Compound & Space group & Method & Magnetic moment [μB per atom] \\
\hline
Al9 Ca1 Sr4 & #166 & r²SCAN & 0.00 \\